Simulation summary

According to r2SCAN, Ga2GeS (I-42d, #122) has a m* of holes parallel to the (001) plane of 0.77 m_e and an effective hole mass along the crystallographic c axis of 0.71 m_e.
According to GW (G₀W₀@r2SCAN), Te2O3F2 (P-1, #2) has a calculated direct band gap of 5.54 eV, a Z factor at the valence band edge of 0.78, a quasiparticle residue at the bottom of the conduction band of 0.82, a calculated SOC-corrected band gap of 5.27 eV and a calculated E_g^dir (with SOC) of 5.47 eV.